{"compound": "Cl-covered Ru(0001) (6.0 Cl atoms per nm² on the terrace)", "system": "etch step *RuO3 + *Cl → RuO3Cl(g) (the Ru is an adatom, and takes Cl from the terrace), 1.01 nm² cell", "method": "rev-vdW-DF2//r²SCAN+rVV10", "remark": "not checked against measurements; the open-shell product is less sure", "E_rxn to the isolated products [eV]": 4.96, "E_des of the product from its lowest-energy adsorbed state found [eV]": 4.56}
{"compound": "decomposition of surface-bound C₂H₂ to surface-bound CHC and H on Mo(110) with 10.7 coadsorbed O atoms per nm²", "system": "1.12 nm² cell", "method": "RPBE//rev-vdW-DF2", "remark": "not checked against measurements; the layer rearranges into a lower form than its reference; the layer has a lower arrangement that the search missed", "reaction energy with each species adsorbed separately [eV]": 0.66}